Computed values

Bi2Po2Se [R-3m] by HSE => calculated E_g^dir 0.25 eV, calculated fundamental gap including spin–orbit effects 0.00 eV
CeAuN [P4/nmm] by r²SCAN => hull distance 4 meV per atom, cohesive energy E_c 5.26 eV per atom, mass density 10.25 g/cm^3, formation energy with SOC -1.181 eV per atom
Ag2PtCl2F4 [C2/m] by r²SCAN shifted to the HSE06 gap => calculated optical absorption onset relative to E_g 0.45 eV, absorption threshold for vertical transitions at α = 10 μm⁻¹ 3.52 eV, linear absorption coefficient (direct transitions, 589 nm) 0.00 per μm, ideal solar conversion efficiency of a 0.5 micron thick PV cell without phonon-assisted absorption 4.3 %
La6RuIr2Au [R3] by r²SCAN => mean net atomic charge of La from Bader analysis 1.21 e, mean net atomic charge of Ru from Bader analysis -1.82 e, mean net atomic charge of Ir from Bader analysis -1.97 e, mean net atomic charge of Au from Bader analysis -1.48 e
RbPb2Co2F11 [Imm2] by r²SCAN+U => V_zz at the Rb nucleus -3.96 ×10²¹ V/m², asymmetry parameter of the electric field gradient at Rb 0.07, magnitude of e²qQ/h at the Rb site 12.8 MHz, highest-frequency Rb NQR line 6.40 MHz, V_zz at the Pb nucleus -5.17 ×10²¹ V/m², asymmetry parameter of the electric field gradient at Pb 0.72
YbPdZn [Pnma] by r²SCAN => reflectivity (450 nm) 58 %, reflectivity (550 nm) 61 %, reflectivity (633 nm) 61 %, reflectivity (650 nm) 61 %
Mg6In5Al [Immm] by r²SCAN => DOS at E_F 0.35 per eV per atom
La8Au2Zn [C2/m] by r²SCAN => free-carrier plasma frequency 2.51 eV, root-mean-square Fermi velocity 2.70 ×10⁵ m/s, product of electrical resistivity ρ and carrier mean free path λ 22.8 ×10⁻¹⁶ Ω m², lowest plasma frequency ω_p 2.21 eV, highest plasma frequency ω_p in any direction 2.71 eV, best-axis ρλ 20.1 ×10⁻¹⁶ Ω m²